RPBE//rev-vdW-DF2 run on reaction Cu(C2H4)* → Cu* + C2H4* on Al-terminated θ-CuAl2(001) (remark: this method puts whole depositions too far uphill; the surface itself rearranges) finished: ΔE of reaction with adsorbates at infinite separation = -0.03 eV
r2SCAN+rVV10//rev-vdW-DF2 run on reaction Ir(acac)(CO)2* + H* → Ir(CO)2* + Hacac* on Ir(111), Hacac: acetylacetone (enol), acac: acetylacetonate (remark: this method puts whole depositions too far uphill) finished: ΔE of reaction with adsorbates at infinite separation = 0.47 eV
rev-vdW-DF2 run on Mo(CO)5* → Mo(CO)4* + CO* on Si-terminated tetragonal MoSi2(112) (remark: this method puts whole depositions too far uphill) finished: ΔE of reaction with adsorbates at infinite separation = -0.43 eV
rev-vdW-DF2 run on *Al(CH3CH(CH2)CH3)3 + *RhCl(CO)2 → *Al(CH3CH(CH2)CH3)3Cl + *Rh(CO)2 step over the Al–Rh-terminated RhAl (110) facet (remark: this method puts whole depositions too far uphill) finished: ΔE of reaction with adsorbates at infinite separation = -0.36 eV
r2SCAN+rVV10 run on amorphous HfO2 with 6.7 OH/nm², reaction [C6H13S]* + HfCp(NMe2)3 → NMe2* + [C6H13S]Hf(C5H5)(NMe2)2 (HfCp(NMe2)3 = (cyclopentadienyl)tris(dimethylamido)hafnium) at a full inhibitor layer of hexanethiol (bound by HexSH + OH* → C6H13S* + H2O; 4.2 per nm²), in-plane cell area 1.19 nm² (remark: not checked against measurements; one patch of a glass that a learned potential made; other bonds change too; the separated products may be too high) finished: E(separated products) − E(separated reactants) = 1.00 eV
rev-vdW-DF2 run on Mo(NH3)F2* → Mo(NH3)F* + F* on the Mo/N-terminated β-Mo2N(001) surface (remark: this method puts whole depositions too far uphill) finished: ΔE of reaction with adsorbates at infinite separation = 0.62 eV
rev-vdW-DF2//r2SCAN+rVV10 run on dimerized Si(100)-(2×1) with one terminal Si-H bond per dimer atom, etch step F2(g) → F (on a further Si) + F (on a further Si), with the surface's Si-Si parted (the first reaction of F2 near the C-Si dimer bond of (*Si)2(*SiH)CH; C in place of the reacting Si atom), A_cell = 1.18 nm² (remark: not checked against measurements) finished: relative energy of the product (separated reactants = 0) = -7.43 eV
rev-vdW-DF2 run on the reaction TiCpCl3* + H* → TiCpCl2* + HCl* on Si-terminated C49-TiSi2(021) (axes a < c < b) (remark: this method puts whole depositions too far uphill; the surface itself rearranges) finished: ΔE of reaction with adsorbates at infinite separation = -0.28 eV
rev-vdW-DF2 run on the reaction NCCN* → CCN* + N* on Ru(0001) (remark: not checked against measurements) finished: ΔE of reaction with adsorbates at infinite separation = -1.41 eV
ωB97M-V//r2SCAN+rVV10 with a CCSD(T) cluster correction run on methylated amorphous SiO2 with 2.8 × 10¹⁴ Si-CH3/cm² and 1.4 × 10¹⁴ OH/cm² (SiOCH model), reaction O-H* + SiMe2(NMe2)2 → O-SiMe2(NMe2)* + HNMe2 (SiMe2(NMe2)2 = bis(dimethylamino)dimethylsilane), in-plane cell area 1.45 nm² (remark: not checked against measurements; one patch of a glass that a learned potential made; the slab may have a lower form) finished: reaction energy before product desorption, relative to the separated reactants = -1.62 eV, E(separated products) − E(separated reactants) = -1.16 eV, ΔE_des (gaseous product) = 0.46 eV
r2SCAN+rVV10//rev-vdW-DF2 run on formation of Al(CH3)* and CH3CH(CH3)O* from Al(CH3CH(CH3)O)(CH3)* on the Al3Ti(110) surface terminated by aluminum (remark: this method puts whole depositions too far uphill) finished: ΔE of reaction with adsorbates at infinite separation = 0.39 eV
RPBE//rev-vdW-DF2 run on reaction Zr(CH3)* → Zr* + CH3* on Si-terminated ZrSi2(021) (axes c < a < b) (remark: this method puts whole depositions too far uphill) finished: ΔE of reaction with adsorbates at infinite separation = -0.23 eV
RPBE//rev-vdW-DF2 run on elementary step C2H4* → CH2CH* + H* at the Co/Si-terminated (110) surface of CoSi2 (remark: not checked against measurements) finished: ΔE of reaction with adsorbates at infinite separation = 0.44 eV
rev-vdW-DF2//r2SCAN+rVV10 run on bare α-MoO3(010), ligand transfer O* + SOCl2 → O-SOCl* + Cl*, which hands Cl to a top Mo atom (originally bonded to 6 O), 1.29 nm² cell (remark: not checked against measurements; the ligand ends on another atom; the slab may be too thin) finished: ΔE (separated reactants → product, best site) = 0.63 eV
r2SCAN+rVV10//rev-vdW-DF2 run on the reaction CCHCHC* → 2 CHC* on Al/Ir-terminated IrAl(110) (remark: not checked against measurements) finished: ΔE of reaction with adsorbates at infinite separation = 0.38 eV
RPBE//rev-vdW-DF2 run on reaction TaCp(CO)4* → TaCp(CO)3* + CO* on Al-terminated Al3Ta(110) (remark: this method puts whole depositions too far uphill) finished: ΔE of reaction with adsorbates at infinite separation = -1.16 eV